First-principles data

Crystal	Symmetry	Theory	Hole mass (along a) [m_e]	Hole mass (along b) [m_e]	Hole mass (along c) [m_e]
LaTiS<sub>3</sub>	Pnma	DFT-r2SCAN	6.5	6.7	20